Formula; Case; Theory; Remark; Result
α-cristobalite SiO2(101) with 4.9 single silanols per nm²; "reaction O-SnMe(NMe2)2* + O3 → O-Sn(NMe2)2(OOOMe)* (oxidant's insertion; following O-H* + SnMe(NMe2)3 → O-SnMe(NMe2)2* + HNMe2; the grafted Sn is bonded to one O of the surface), 1.63 nm² cell"; r2SCAN+rVV10; "a structure isn't fully relaxed; its electronic state is in doubt"; "net charge of the reacting Sn atom from Bader analysis of the transition state 2.30 e; net charge of the reacting C atom from Bader analysis of the transition state -0.24 e"
SnO2 (rutile, P4₂/mnm, clean (110) surface); ligand transfer O* + TiF4 → O-TiF3* + F*, which hands F to a top Sn atom (originally bonded to 5 O), 1.29 nm² cell; r2SCAN+rVV10; "sensitive to the slab's thickness; the saddle may be that of another motion"; "Bader charge of the reacting Sn atom in the activated complex 2.65 e; Bader charge of the reacting O atom in the activated complex -1.24 e; Bader charge of the reacting Ti atom in the activated complex 2.40 e; Bader charge of the reacting F atom in the activated complex -0.74 e"